Simulation summary

At the r²SCAN level, Cd2RbCsBr6 [Fm-3m] (remark: doubtful: the cell and its end members may not have kept one structure) shows an energy relative to the composition-weighted average of CsCdBr3 and RbCdBr3 in their Pm-3m forms of 0.319 meV per atom.